vdW-DF2 predicts that the (1 1 0) surface plane of PbSnO3 in C2/m (slab thickness = 12.7 Å) has an electron affinity χ of 3.91 eV. LDA predicts that the (0 0 1) surface plane of Rb3AuSn4 in Pmmn (slab thickness = 13.1 Å) has an electron affinity χ of 3.17 eV. EV93 predicts that the (1 0 0) surface plane of Li2O in P42/mnm (slab thickness = 10.7 Å) has an electron affinity χ of 1.19 eV. r2SCAN+D3(BJ)-ATM predicts that the (001) surface of KScTi2O6 in C2/c (11.7 Å film) has an electron affinity χ of 2.27 eV. HSE gives the (11-20) surface plane of PrAlH6 in R-3m (slab thickness = 12.6 Å) an electron affinity χ of 3.03 eV. LDA predicts that the (1 0 0) surface plane of Al5P2As3 in C2 (slab thickness = 13.3 Å) has an electron affinity χ of 4.57 eV. r²SCAN gives a (110) film of SrCaSn (about 11 Å thick) an electron affinity χ of 2.60 eV. GGA-PBEsol predicts that the (010) surface of Mg2AgInSe4 in Cm (10.6 Å film) has an electron affinity χ of 4.39 eV. r²SCAN predicts that the (10-10) surface plane of CsKNa2Te2 in P-3m1 (slab thickness = 4.6 Å) has an electron affinity χ of 1.90 eV. LDA predicts that an isolated sheet of AuI in C2/m (N = 4 layers) has an electron affinity χ of 3.49 eV. HSE predicts that the (0 1 0) surface plane of TlHgCl3 in Pnma (slab thickness = 6.4 Å) has an electron affinity χ of 3.24 eV. GGA-PBEsol predicts that a neutral Va(Te) center (site 6 of 6) in a sheet of InGa2Te3 (36-atom supercell) has an electron affinity χ of 4.12 eV. optB86b-vdW gives the (11-20) surface of MgCu2Se2 in R-3m (3.9 Å film) an electron affinity χ of 3.78 eV. HISS+SOC predicts that the (1 0 0) surface plane of Fr2VOF5 in I4mm (slab thickness = 9.5 Å) has an electron affinity χ of 4.00 eV. r2SCAN+D3(BJ)-ATM predicts that a sheet of HfP2O6F2 in P-3m1 (3 layers) has an electron affinity χ of 2.80 eV. HSE12s predicts that the (0 1 0) surface plane of Mg6S5Se in C2/m (slab thickness = 16.6 Å) has an electron affinity χ of 2.99 eV. GGA-PBEsol gives the (11-20) surface plane of MgAuP in P3m1 (slab thickness = 4.1 Å) an electron affinity χ of 4.21 eV. mBEEF gives the (1 0 0) surface plane of BaO4 in C2/c (slab thickness = 4.9 Å) an electron affinity χ of 4.64 eV. r²SCAN predicts that the (0 1 0) surface plane of In3Ga2P2As3 in Cm (slab thickness = 8.2 Å) has an electron affinity χ of 3.83 eV. HSE12 gives an isolated sheet of Sn2Te3 in Pnma (1 ML) an electron affinity χ of 4.81 eV. TASK gives an isolated sheet of PbO in P63mc (N = 2 layers) (remark: doubtful) an electron affinity χ of 1.06 eV. TASK gives the (100) surface of Ge2STe in P21/m (11.5 Å film) an electron affinity χ of 3.08 eV. HSEsol gives the (0 1 0) surface plane of Cd2P3I in C2/c (slab thickness = 4.6 Å) an electron affinity χ of 3.80 eV. r2SCAN+rVV10 predicts that the (1 0 0) surface plane of Na3CrO4 in I-42m (slab thickness = 7.5 Å) has an electron affinity χ of 3.51 eV. TASK predicts that an isolated sheet of AgAuCl4 in C2/c (N = 2 layers) has an electron affinity χ of 5.85 eV. HISS+SOC predicts that the (0 1 0) surface plane of Cs2TiF4Cl2 in C2/m (slab thickness = 6.9 Å) has an electron affinity χ of 2.87 eV. HSE predicts that a slab model of the (110) surface of PbZrF6 (roughly 9 Å in thickness, outermost F sites occupied by Cl) has an electron affinity χ of 3.15 eV. r²SCAN predicts that the (11-20) surface of SrAg2Te2 in P-3m1 (11.6 Å film) has an electron affinity χ of 2.92 eV. WC gives the (11-20) surface plane of LaPbSbO6 in P312 (slab thickness = 5.5 Å) an electron affinity χ of 5.12 eV. HSE predicts that the (0 1 0) surface plane of Hg3S2Se in Cmc21 (slab thickness = 3.6 Å) has an electron affinity χ of 4.15 eV. HISS+SOC gives an isolated sheet of SiTe in Cmc21 (N = 2 layers) an electron affinity χ of 3.71 eV. GGA-PBEsol predicts that the (10-11) surface plane of SrMg2F6 in P-31m (slab thickness = 13.6 Å) has an electron affinity χ of 1.82 eV.